Calculated properties

formula, space group, theory, formation energy [eV per atom]
Cs₂NpCl₄F₂, No. 12, r2SCAN+rVV10, -2.79